DFT results

1. NaCu3V4O12 (Im-3): DFT (r2SCAN) logarithmic volume derivative of the magnetic moment 2.01, bulk modulus 238 GPa
2. BaCoNiAs2 (I-4m2): DFT (r2SCAN) logarithmic volume derivative of the magnetic moment 0.85, bulk modulus 72.6 GPa
3. BiYLa (P4/nmm, No. 129): r2SCAN+rVV10 logarithmic volume derivative of the magnetic moment 1.19, bulk modulus 55.7 GPa
4. CoRhGa2 (P4/mmm): DFT (r2SCAN) logarithmic volume derivative of the magnetic moment 2.46, bulk modulus 191 GPa
5. AgIrBa₆ (P3̄1c, No. 163): DFT (r2SCAN) logarithmic volume derivative of the magnetic moment -0.02, bulk modulus 11.6 GPa
6. GaAg₂Ba₆ (Fmmm, No. 69): r2SCAN+rVV10 logarithmic volume derivative of the magnetic moment 1.19, bulk modulus 16.6 GPa
7. La3ZnIn (Cmcm): DFT (r2SCAN) logarithmic volume derivative of the magnetic moment 1.28, bulk modulus 38.4 GPa
8. AlCo₆Fe₅ (Immm, No. 71): DFT (r2SCAN) logarithmic volume derivative of the magnetic moment 0.32, bulk modulus 202 GPa
9. PtPd₂Co (P4mm, No. 99): DFT (r2SCAN) logarithmic volume derivative of the magnetic moment -0.13, bulk modulus 195 GPa
10. PdMnSrGe₂ (I4̄m2, No. 119): DFT (r2SCAN) logarithmic volume derivative of the magnetic moment 0.43, bulk modulus 77.8 GPa
11. HfCr₂ScS₆ (R3, No. 146): DFT (r2SCAN) logarithmic volume derivative of the magnetic moment 0.33, bulk modulus 89.7 GPa
12. MoTa₂Ba₃O₉ (P3̄m1, No. 164): r2SCAN+U logarithmic volume derivative of the magnetic moment 0.58, bulk modulus 175 GPa
13. Au₄TiY (P4/mmm, No. 123): DFT (r2SCAN) logarithmic volume derivative of the magnetic moment 2.51, bulk modulus 129 GPa
14. RuCo₂ZrB (P4/mmm, No. 123): DFT (r2SCAN) logarithmic volume derivative of the magnetic moment 3.30, bulk modulus 206 GPa
15. CoNi6Zn (P4/mmm): DFT (r2SCAN) logarithmic volume derivative of the magnetic moment 0.89, bulk modulus 203 GPa
16. AlFe₄La (Cmmm, No. 65): DFT (r2SCAN) logarithmic volume derivative of the magnetic moment 0.76, bulk modulus 93.0 GPa
17. Al₂CoY₆ (Imm2, No. 44): DFT (r2SCAN) logarithmic volume derivative of the magnetic moment 0.60, bulk modulus 55.1 GPa
18. VPd5Al (P4/mmm): DFT (r2SCAN) logarithmic volume derivative of the magnetic moment 2.09, bulk modulus 163 GPa
19. Bi₂RhSc₆ (P6̄2m, No. 189): DFT (r2SCAN) logarithmic volume derivative of the magnetic moment 0.53, bulk modulus 74.0 GPa
20. Pd₂Gd₃ (P2₁/c, No. 14): DFT (r2SCAN) logarithmic volume derivative of the magnetic moment 0.10, bulk modulus 71.3 GPa
21. Ca₄Sr₄Ba₅ (Cm, No. 8): DFT (r2SCAN) logarithmic volume derivative of the magnetic moment -0.06, bulk modulus 11.0 GPa
22. Pt₆IrFe (I4/mmm, No. 139): DFT (r2SCAN) logarithmic volume derivative of the magnetic moment 0.34, bulk modulus 268 GPa
23. Sr3TiRuO7 (I4mm): DFT (r2SCAN) logarithmic volume derivative of the magnetic moment 0.17, bulk modulus 157 GPa
24. Ga₄V₃ (P4/nmm, No. 129): DFT (r2SCAN) logarithmic volume derivative of the magnetic moment 2.24, bulk modulus 114 GPa